According to PET-OMAD-S (machine-learned potential), a neutral native Te interstitial (Te_{i}) in NbWSTe3 (#156) (supercell size: 24 atoms, reference: pure elements) (remark: doubtful: it includes the strain energy of another functional's geometry) has a formation enthalpy of 2.56 eV.
At the PET-OMat-S (machine-learned potential) level, a neutral Sc vacancy in GaScO3 (R32) (40-atom cell, from the pure elements) shows a formation enthalpy of 12.25 eV.
At the LDA level, a neutral Sr vacancy in SrMg2 (P63/mmc) (36-atom cell, Mg-rich) shows a formation enthalpy of 1.20 eV.
According to PET-OMat-S (machine-learned potential), a neutral C interstitial (C_{i}) in AuCrS2 (#166) (supercell size: 32 atoms, reference: pure elements) has a formation enthalpy of 3.69 eV.
According to MACE-MPA-0 (machine-learned potential), a neutral S monovacancy (VS) (4-fold site) in NiGa2S4 (#12) (supercell size: 28 atoms, reference: pure elements) (remark: doubtful: it includes the strain energy of another functional's geometry) has a formation enthalpy of 0.92 eV.
According to MACE-MPA-0 (machine-learned potential), a neutral Mo monovacancy (VMo) (site 1 of 2) in WMoN2 (#156) (supercell size: 32 atoms, reference: pure elements) has a formation enthalpy of 0.84 eV.
According to PET-OMat-S (machine-learned potential), a neutral Zr vacancy in Sr2ZrSnO6 (I4/m) (40-atom cell, from the pure elements) has a formation enthalpy of 16.11 eV.
At the PBEsol level, a neutral N interstitial in wurtzite AlN (P63mc) (36-atom cell, N-rich) shows a formation enthalpy of 4.66 eV.
According to PBEsol, a neutral Hg monovacancy (VHg) in HgZnSSe (#160) (supercell size: 28 atoms, reference: pure elements) has a formation enthalpy of 1.23 eV.
At the SevenNet-0 (machine-learned potential) level, a neutral Sb-on-Te antisite defect (SbTe) (next to 2 Bi and 1 Sb) in a sheet of BiSbSTe2 (supercell size: 20 atoms, reference: pure elements) shows a formation enthalpy of 0.83 eV.
According to MACE-MPA-0 (machine-learned potential), a neutral N vacancy (next to 4 Ge) in Ge5SiN8 (F-43m) (28-atom cell, from the pure elements) has a formation enthalpy of 2.06 eV.
At the MACE-MPA-0 (machine-learned potential) level, a neutral S-on-Ta antisite defect (STa) in MoTaS2Se2 (#156) (supercell size: 24 atoms, reference: pure elements) (remark: doubtful: it includes the strain energy of another functional's geometry) shows a formation enthalpy of 4.83 eV.
According to PBEsol, a neutral C interstitial (C_{i}) in Pt4GeSi3 (#6) (supercell size: 32 atoms, reference: pure elements) has a formation enthalpy of 3.25 eV.
According to PET-OMat-S (machine-learned potential), a neutral N-on-As antisite defect (NAs) (site 1 of 3) in B2NAs (#6) (supercell size: 24 atoms, reference: pure elements) has a formation enthalpy of -2.29 eV.
At the PET-MAD-S 1.6 (machine-learned potential) level, a neutral F interstitial (F_{i}) in W2Mo2Se7Te (#8) (supercell size: 24 atoms, reference: pure elements) (remark: doubtful: it includes the strain energy of another functional's geometry) shows a formation enthalpy of -0.82 eV.
According to r²SCAN+rVV10, a neutral Zn monovacancy (VZn) in CdZnO2 (#31) (supercell size: 32 atoms, reference: pure elements) (remark: doubtful: it includes the strain energy of another functional's geometry) has a formation enthalpy of 6.37 eV.
According to PBE, a neutral Al monovacancy (VAl) (site 3 of 4) in Al4As3Bi (#156) (supercell size: 32 atoms, reference: pure elements) (remark: doubtful: it includes the strain energy of another functional's geometry) has a formation enthalpy of 0.97 eV.
At the LDA level, a neutral O monovacancy (VO) (site 1 of 4) in Y2TaNbO8 (#5) (supercell size: 24 atoms, reference: pure elements) (remark: doubtful: it includes the strain energy of another functional's geometry) shows a formation enthalpy of 6.55 eV.
According to PBE, a neutral native N interstitial (N_{i}) in Al2NP (#160) (+0.75% biaxial strain in the (0001) plane of the ordered structure, 28-atom supercell, referenced to the pure elements) has a formation enthalpy of 0.49 eV.
According to SevenNet-0 (machine-learned potential), a neutral Ga-on-Al antisite defect (GaAl) (site 1 of 3) in InGa2Al3N6 (#156) (supercell size: 36 atoms, reference: pure elements) has a formation enthalpy of 1.79 eV.
According to PBE, a neutral C interstitial (C_{i}) in spinel Lu2MnS4 (supercell size: 28 atoms, reference: pure elements) (remark: doubtful: it includes the strain energy of another functional's geometry) has a formation enthalpy of 3.94 eV.
At the LDA level, a neutral Cu interstitial (Cu_{i}) in WMoS4 (#187) (supercell size: 24 atoms, reference: pure elements) (remark: doubtful: it includes the strain energy of another functional's geometry) shows a formation enthalpy of 1.44 eV.
At the PET-MAD-S 1.6 (machine-learned potential) level, a neutral Ti monovacancy (VTi) in TiWAl6 (#65) (supercell size: 32 atoms, reference: pure elements) shows a formation enthalpy of 2.40 eV.
At the PBE level, a neutral native Sn interstitial (Sn_{i}) in Ge7Sn (#156) (32-atom simulation cell, Ge-rich chemical potentials) (remark: doubtful: it includes the strain energy of another functional's geometry) shows a formation enthalpy of 2.36 eV.
According to r2SCAN, a neutral Si-on-Sn antisite defect (SiSn) in GeSiCSn (#186) (supercell size: 32 atoms, reference: pure elements) has a formation enthalpy of 0.03 eV.
At the r²SCAN+D3(BJ) level, a neutral Sb-on-As antisite defect (SbAs) (site 4 of 4) in Ga3Al2As4Sb (#160) (supercell size: 30 atoms, reference: pure elements) (remark: doubtful: it includes the strain energy of another functional's geometry) shows a formation enthalpy of 0.80 eV.
At the PBE level, a neutral Cu monovacancy (VCu) in CuP2 (#14) (24-atom simulation cell, P-rich chemical potentials) shows a formation enthalpy of 0.42 eV.
According to PET-OMat-S (machine-learned potential), a neutral P-on-Ga antisite defect (PGa) in In2GaAlP4 (#160) (supercell size: 32 atoms, reference: pure elements) has a formation enthalpy of 2.17 eV.
At the LDA level, a neutral Se-on-S antisite defect (SeS) (site 9 of 9) in Hf5S9Se (#156) (supercell size: 45 atoms, reference: pure elements) (remark: doubtful: it includes the strain energy of another functional's geometry) shows a formation enthalpy of 0.53 eV.
At the PBE level, a neutral Ga monovacancy (VGa) (next to 2 S and 2 Te) in Ga2Te2S (#9) (supercell size: 40 atoms, reference: pure elements) shows a formation enthalpy of 2.05 eV.
At the LDA level, a neutral Al monovacancy (VAl) (site 2 of 2) in Ga2AlSb3 (#6) (supercell size: 24 atoms, reference: pure elements) (remark: doubtful: it includes the strain energy of another functional's geometry) shows a formation enthalpy of 2.42 eV.
According to LDA, a neutral Mg-on-Zn antisite (site 2 of 2) in MgCdZn2O4 (P3m1) (32-atom cell, from the pure elements) (remark: doubtful: it includes the strain energy of another functional's geometry) has a formation enthalpy of -2.47 eV.